Within binary-encounter-Bethe (BEB) theory on G0W0 levels//ωB97X-D3(BJ), gaseous Mo(NtBu)Me2 (name: (tert-butylimido)dimethylmolybdenum) (remark: not checked against measurements) is found to have a peak total electron-impact ionization cross section of 27.1 Å² and an electron energy at the peak of the ionization cross section of 70 eV.
Within r2SCAN, cleavage through a sheet of La on Mo sites in the (100) plane of Mo (Im-3m) (2.52 La per nm² or 1 per 4 primitive cells of the plane, neutral cell, cut between atomic planes 1.58 Å apart) (remark: r2SCAN probably overstates the clean faces' magnetism) is found to have a traction (at a rigid opening of 0.25 Å) of 24.3 GPa, a traction (at a rigid opening of 0.45 Å) of 31.1 GPa, a traction (at a rigid opening of 0.65 Å) of 32.7 GPa, a traction (at a rigid opening of 0.9 Å) of 30.5 GPa, a traction (at a rigid opening of 1.4 Å) of 22.0 GPa and a traction (at a rigid opening of 2.2 Å) of 11.0 GPa.
The complex formed by carbon replacing aluminum and zinc replacing aluminum in sapphire (Al2O3) (charge +3, spin 3/2, about C3 symmetry, nucleus: Al with 6 O at 1.81 to 1.98 Å, 1.94 Å from the atom with the most spin, mean of 3 alike) was studied in r2SCAN on HSE06 geometries (remark: a state with opposed spins is lower; the ground state is unsure), where its quadrupole coupling eQVzz/h of ²⁷Al equals 7.25 MHz and its net spin on the atom (in its Voronoi cell) equals -0.005 electrons.
An O atom (neighbours Ga at 1.88 Å (which has 4 O), In at 2.09 Å (5 O), In at 2.13 Å (5 O); 2.59 Å from the defect) at an O vacancy (charge +2; the missing O was bonded to 4 In; nearest metals In at 2.1 Å, In at 2.2 Å, In at 2.4 Å, In at 2.7 Å and In at 3.2 Å) in indium gallium oxide (amorphous, 2 In per 1 Ga) was studied in r2SCAN (remark: such values missed their lab check; a learned potential made the glass), where its quadrupole coupling C_Q of ¹⁷O equals 5.02 MHz and its field-gradient asymmetry η equals 0.21.
Within HSE06 on r2SCAN geometries, the P63mc phase of GaN incorporating 2.7×10²¹ Zr atoms per cm³ in place of 6.25% of its Ga atoms (neutral dopants in a periodic supercell, undoped r2SCAN lattice parameters, without SOC) (remark: not checked against measurements; unreliable, as the coarse k-mesh may polarize the carriers falsely; dopant states pin the Fermi level, so the carrier count is an estimate) is found to have a spin splitting of the valence band edge (minority minus majority) of 0.012 eV and a spin splitting of the conduction band edge (minority minus majority) of 0.095 eV.
Fe migration by the vacancy mechanism in MoN (Pnma) (on Mo's site, paired with a vacancy of Mo, axes b < c < a) was studied in optB86b-vdW on r2SCAN geometries (remark: not checked against measurements; the perfect host can distort, which makes this less sure; activation energies built on it missed their lab check), where its migration barrier (along [010]) equals 2.29 eV, its upper bound on the migration barrier (within the (100) plane) equals 2.74 eV, its upper bound on the migration barrier (in all three dimensions) equals 3.11 eV and its top of the highest hop in which the guest moves (above the lowest guest-vacancy pair) equals 1.20 eV.
Ag on Al's site in GaAl3P4 (P-43m) (an ordered alloy) was studied in r2SCAN (remark: this charge state isn't settled), where its Bader charge of the Ag atom (defect charge 0) equals 0.19 e.
The substitutional Ti-P pair (both on Ru sites) in hexagonal Ru (#194) (96-atom host supercell) was studied in RPBE on rescaled r2SCAN geometries (remark: not checked against measurements; the interaction reaches far, so further shells and periodic images may matter; only an order of magnitude, with no vibrational entropy), where its log10 of the equilibrium pairing constant (the pairs' concentration over the product of the lone atoms', all per host atom, in dilute solution at 100 °C) equals 3.5 and its log10 of the equilibrium pairing constant (the pairs' concentration over the product of the lone atoms', all per host atom, in dilute solution at 400 °C) equals 2.3.